Crystal & Symmetry & Case & Theory & Remark & Result \\
\hline
Sn2GeSi5 & Amm2 & - & r2SCAN+rVV10 & doubtful: the gap is so narrow that the bands may be inverted & harmonic mean of the directional hole effective masses 0.148 m₀ \\
MgCdZn3O5 & Cm & - & mBJ & doubtful & harmonic mean of the directional hole effective masses 1.131 m₀ \\
Li$_{3}$LaCSe & P3m1, No. 156 & - & AM05 & - & harmonic mean of the directional hole effective masses 1.123 m₀ \\
H$_{4}$SnN$_{2}$F$_{2}$ & C2/m, No. 12 & free-standing 2D crystal, 1 layer & vdW-DF-C09 & doubtful & harmonic mean of the directional hole effective masses 0.887 m₀ \\
Mg$_{2}$H$_{4}$MoWO$_{10}$ & P1, No. 1 & - & PBE & doubtful & harmonic mean of the directional hole effective masses 7.288 m₀ \\
GaAl$_{4}$AsP$_{4}$ & I-4, No. 82 & - & PBE & - & harmonic mean of the directional hole effective masses 0.305 m₀ \\
MgZnSiGeO$_{6}$ & R3, No. 146 & - & r2SCAN & doubtful & harmonic mean of the directional hole effective masses 2.785 m₀ \\
W$_{2}$MoTe$_{3}$SSe$_{2}$ & - & free-standing 2D crystal & PBEsol & - & harmonic mean of the directional hole effective masses 0.551 m₀; ΔE$_{mix}$ vs. isostructural 2D W$_{2}$MoS$_{4}$Se$_{2}$ and 2D W$_{2}$MoTe$_{4}$Se$_{2}$ 16.00 meV per atom \\
SiCO$_{4}$ & C222$_{1}$, No. 20 & - & RPBE & - & harmonic mean of the directional hole effective masses 1.952 m₀ \\
Ba$_{2}$SrZr$_{2}$SnO$_{9}$ & Cmmm, No. 65 & - & r2SCAN & doubtful & harmonic mean of the directional hole effective masses 1.241 m₀ \\
Sc$_{4}$InN$_{5}$ & I4/mmm, No. 139 & - & r2SCAN & - & harmonic mean of the directional hole effective masses 0.389 m₀ \\
GaAuS$_{3}$ & Cc, No. 9 & - & PBE & doubtful & harmonic mean of the directional hole effective masses 1.162 m₀ \\
NaAgTiWO6 & R3 & - & LDA (VWN) & doubtful & harmonic mean of the directional hole effective masses 1.741 m₀ \\
LuScGe2O7 & C2 & - & vdW-DF & - & harmonic mean of the directional hole effective masses 2.708 m₀ \\
GaAlAsSb & R3m, No. 160 & - & PBE & - & harmonic mean of the directional hole effective masses 0.134 m₀ \\
MgZn3SnSiO8 & R3m & - & r2SCAN+D3(BJ)-ATM & doubtful & harmonic mean of the directional hole effective masses 1.366 m₀ \\